Calculated properties

Q: What does r²SCAN+rVV10 give for Pb₅CdTe₆ (lead cadmium telluride) [C2/m]?
A: The ΔEf is -0.47 eV atom⁻¹.

Task: estimate the r²SCAN+U result for Mn3Cr2Sn(PO4)6 [P1].
Answer: ΔEf -2.29 eV atom⁻¹

Task: estimate the r²SCAN result for LaScNi2 [R-3m].
Answer: ΔEf -0.27 eV atom⁻¹

Q: What does r²SCAN give for Sc₆Al₂N (scandium aluminum nitride) [Fm3̄m]?
A: The ΔEf is -0.75 eV atom⁻¹.

Task: estimate the r²SCAN+U result for K₃Np(PO₄)₂ [P2₁/m].
Answer: ΔEf -2.83 eV atom⁻¹

Q: What does r²SCAN give for Zn₂TiF₈ (zinc titanium fluoride) [C2/m]?
A: The ΔEf is -3.04 eV atom⁻¹.

Task: estimate the r²SCAN result for Ba₃InRh₂O₉ (barium indium rhodium oxide) [P6₃/mmc].
Answer: ΔEf -1.99 eV atom⁻¹

Q: What does r²SCAN give for the Ni-Rh-Al compound Ni₃RhAl₄ [P4/mmm]?
A: The ΔEf is -0.79 eV atom⁻¹.

Q: What does r²SCAN give for the Sr-Cu-Sn compound Sr₃Cu₄Sn₄ [Immm]?
A: The ΔEf is -0.41 eV atom⁻¹.

Task: estimate the r²SCAN result for the La-Pt-In compound LaPt₃In₃ [P6₃/m].
Answer: ΔEf -0.76 eV atom⁻¹

Q: What does r²SCAN+rVV10 give for RbPdHCl₆ [P1̄]?
A: The ΔEf is -0.99 eV atom⁻¹.

Q: What does r²SCAN+rVV10 give for C9H9Cl2N3O3S [P-1]?
A: The ΔEf is -0.29 eV atom⁻¹.